DFT results

an isolated slab with 6 metal-atom layers built from bulk ferroelectric Pca21 HfO2 in the (111) orientation (polar axis [001], 1×2 slab with 2 OH⁻ added to the positively poled face and 2 H⁺ to the negatively poled face, 2 Hf replaced by La and 1 O removed per 90 Å² cell, La in the outermost cation layer of the positively poled face) was studied in LDA on r²SCAN+rVV10 geometries (remark: the same calculation in r2SCAN+rVV10 missed its lab check), where its segregation energy relative to the film center (negative if favorable) equals -2.239 eV per La.
Within LDA on r²SCAN+rVV10 geometries, a freestanding (-111)-oriented monoclinic ZrO2 (P21/c) thin film with a thickness of 6 cation layers (Zr-site La doping in the second metal layer, 2 La and 1 vacant O site per 44 Å² of film, uncapped) (remark: the same calculation in r2SCAN+rVV10 missed its lab check; includes a move of the O vacancy to the surface) is found to have a segregation energy relative to the film center (negative if favorable) of -0.481 eV per La.